Computed values

Formula; Symmetry; Functional; Result
SrZn2O3; Cmc21; r2SCAN; volume 14.2 Å³/atom
Ir3Cu; Pm-3m, cubic; revTPSS; "density 19.66 g/cm³; states at Fermi level 1.37 per eV per atom"